Calculated properties

## InGaZnO4 in the amorphous state, O atom (bonded to 3 In and 1 Zn; 2.75 Å from the defect) at an O vacancy (charge +2; the missing O was bonded to 3 In and 1 Zn; nearest metals Zn at 1.7 Å, In at 2.2 Å, In at 2.3 Å, Ga at 3.1 Å and Ga at 3.3 Å)
r²SCAN results
remark: such values missed their lab check; a learned potential made the glass; includes a lasting rearrangement of the glass
C_Q(¹⁷O): 3.29 MHz
asymmetry ηQ of the quadrupole coupling tensor: 0.74

## amorphous In-Ga oxide (In:Ga = 1:1), O atom (bonded to 1 In and 2 Ga; 2.83 Å from the defect) at interstitial H (charge +1; as a hydroxyl; nearest metals In at 2.7 Å, Ga at 2.7 Å, In at 2.7 Å, Ga at 2.8 Å and In at 2.9 Å)
LAK on r2SCAN geometries results
remark: such values missed their lab check; a learned potential made the glass; includes a lasting rearrangement of the glass
C_Q(¹⁷O): 6.23 MHz

## amorphous phase of In-Ga-Zn-O with 3:1:2 cation stoichiometry, O atom (bonded to 4 In; 2.55 Å from the defect) at an O vacancy (charge +2; the missing O was bonded to 2 In and 1 Ga; nearest metals In at 2.2 Å, In at 2.5 Å, Ga at 3.0 Å, Ga at 3.1 Å and In at 3.3 Å)
r²SCAN results
remark: such values missed their lab check; a learned potential made the glass; includes a lasting rearrangement of the glass
C_Q(¹⁷O): -3.40 MHz
asymmetry ηQ of the quadrupole coupling tensor: 0.48

## amorphous phase of In-Ga-Zn-O with 2:1:1 cation stoichiometry, O atom (bonded to 1 In, 1 Ga and 1 Zn; 3.92 Å from the defect) at interstitial H (charge +1; as a hydroxyl; nearest metals Zn at 2.5 Å, In at 2.5 Å, In at 2.6 Å, Ga at 2.7 Å and In at 3.1 Å)
r²SCAN results
remark: such values missed their lab check; a learned potential made the glass
C_Q(¹⁷O): 5.74 MHz
asymmetry ηQ of the quadrupole coupling tensor: 0.45

## amorphous phase of In-Ga-Zn-O with 4:2:3 cation stoichiometry, O atom (bonded to 3 In; 3.98 Å from the defect) at an O vacancy holding one H (charge +1; as H on metal; the missing O was bonded to 3 In; nearest metals In at 2.1 Å, In at 2.2 Å, In at 2.4 Å, In at 3.1 Å and In at 3.2 Å)
HSE06 on r2SCAN geometries results
remark: such values missed their lab check; a learned potential made the glass
C_Q(¹⁷O): 4.85 MHz

## amorphous In-Ga mixed oxide with a molar In-to-Ga ratio of 1:5, O atom (bonded to 1 In and 2 Ga; 2.67 Å from the defect) at an O vacancy holding one H (charge +1; as H on metal; the missing O was bonded to 3 Ga; nearest metals Ga at 1.8 Å, Ga at 1.8 Å, Ga at 2.2 Å, Ga at 3.5 Å and Ga at 3.9 Å)
r²SCAN results
remark: such values missed their lab check; a learned potential made the glass
C_Q(¹⁷O): 5.68 MHz
asymmetry ηQ of the quadrupole coupling tensor: 0.77